[DFT-r2SCAN] (101̄4)-oriented rhombohedral Cs2 Ge1 O12 Te3 surface in R3̄m, No. 166: surface energy = 1.1 J/m^2
[DFT-r2SCAN] hexagonal As2 B1 Ti6 in P6̄2m, No. 189: modulus of rigidity = 105 GPa, elastic modulus = 257 GPa
[r2SCAN+rVV10] monoclinic Al1 Pt6 Sr2 in C2/m, No. 12: modulus of rigidity = 57 GPa, elastic modulus = 151 GPa
[RPBE] Ni3InGa2 in P6/mmm, (0001) surface: energy of hydrogen adsorption with the revised Perdew–Burke–Ernzerhof (RPBE) functional = -0.54 eV, energy of sulfur adsorption with the revised Perdew–Burke–Ernzerhof (RPBE) functional = -1.32 eV, RPBE adsorption energy of H relative to that of S = 0.78 eV
[DFT-r2SCAN] ScV2O4 in I41/amd: modulus of rigidity = 48 GPa, elastic modulus = 133 GPa
[DFT-r2SCAN] (111)-oriented monoclinic Ir2 Mn1 surface in Cm, No. 8: surface energy = 2.4 J/m^2
[DFT-r2SCAN] TaRu5Si4 in P4/mmm: net spin moment = 0.0 μB/atom
[the study of doping limits (r2SCAN+rVV10, against HSE06's band edges)] stannite Cu2ZnSiTe4 in I-42m: depth of the n-type pinning level below the bottom of the conduction band = 0.70 eV, p-type doping limit relative to the valence band maximum = -0.14 eV
[DFT-r2SCAN] (100)-oriented orthorhombic Ag2 Ge1 S3 surface in Cmc2₁, No. 36: VBM depth below vacuum = 5.9 eV
[DFT-HSE06] monoclinic O12 Sn1 V4 in C2, No. 5: calculated energy band gap = 4.2 eV
[DFT-r2SCAN] tetragonal As1 Ba1 Cd1 F1 in P4/nmm, No. 129: net spin moment = 0.0 μB/atom
[B3LYP] triclinic Ag16 Al8 B8 S31 Te1 in P1, No. 1: net spin moment = 0.0 μB/atom
[r2SCAN+rVV10] monoclinic Ag2 Ge1 Hg1 Se1 Te3 in Cm, No. 8: formation energy from the elements = -0.1 eV/atom
[DFT-r2SCAN] Ba2Pd3 in Cmcm, (010) surface: surface energy = 0.3 J/m^2
[the study of a defect (r2SCAN+rVV10, against HSE06's band edges)] Mg3ZnTe4 in P-43m, Ge on Te's site: defect formation energy E_f (EF at midgap, most favorable chemical potentials) = 2.54 eV
[DFT-r2SCAN] (101)-oriented tetragonal As1 Ce1 Cu1 H1 surface in P4/nmm, No. 129: work function φ = 4.0 eV
[DFT-r2SCAN] (102)-oriented defect chalcopyrite ZnGa₂S₄ surface in I4̄, No. 82: surface energy = 0.7 J/m^2
[r2SCAN, from the Fermi surface] LaIrCu in Pnma: mean plasma energy ħω_p = 2.61 eV
[DFT-HSE06] rhombohedral Ir1 O6 Sc3 in R3̄, No. 148: calculated direct band gap = 3.87 eV, calculated band gap with SOC = 3.69 eV
[r2SCAN+rVV10] orthorhombic Ba3 Pt1 in Cmmm, No. 65: formation energy from the elements = -0.5 eV/atom
[HSE06+D3] triclinic Mg1 O40 Pd7 Se16 in P1̄, No. 2: volume per atom = 14 Å^3/atom
[DFT-r2SCAN] (110)-oriented orthorhombic Ba1 O6 W2 surface in Cmcm, No. 63: surface energy = 1.1 J/m^2
[the study of doping limits (r2SCAN, against HSE06's band edges)] Mg6SeS5 in C2/m: depth of the n-type pinning level below the bottom of the conduction band = 0.045 eV, p-type doping limit relative to the valence band maximum = 0.23 eV
[the study of a defect in DD-RSH-CAM (with r2SCAN+rVV10's lattice and size correction)] wurtzite InAs in P6₃mc, No. 186, Hᵢ: E_f(H_i⁺) at the VBM (DD-RSH-CAM, relative to H₂ gas) = 1.18 eV
[r2SCAN+rVV10] cubic Hg1 Pr4 Ru1 in F4̄3m, No. 216: modulus of rigidity = 23 GPa, elastic modulus = 61 GPa
[DFT-r2SCAN] L21 Co₂TaAl: net spin moment = 0.5 μB/atom [expt.: saturation moment per atom 0.375 μB (L2_1)]
[the study of a defect (r2SCAN, against HSE06's band edges)] orthorhombic Mg3 O8 V2 in Cmce, No. 64, Rh_V: defect formation energy E_f (EF at midgap, most favorable chemical potentials) = 2.73 eV
[DFT-r2SCAN] (100)-oriented monoclinic As8 B15 Ga1 P8 surface in C2, No. 5 (remark: may be polar): surface energy = 1.8 J/m^2
[r2SCAN+U] FeZrF6 in P-1: calculated direct band gap = 3.24 eV, calculated band gap with SOC = 3.21 eV
[DFT-r2SCAN] orthorhombic Ga3 La1 Rh1 in Cmcm, No. 63, Vac_Ga⁰: change in net spin moment caused by a single vacancy = 0.00 μB
[DFT-r2SCAN] tetragonal B14 Cu16 Pb1 Po1 Se32 in I4̄, No. 82: density = 5.85 g cm⁻³, signed distance to the hull of all other phases (positive above) = 132 meV atom⁻¹, atomization energy per atom = 3.77 eV/atom
[DFT-r2SCAN] (100)-oriented cubic N1 Sc1 Zr3 surface in Pm3̄m, No. 221: surface energy = 1.6 J/m^2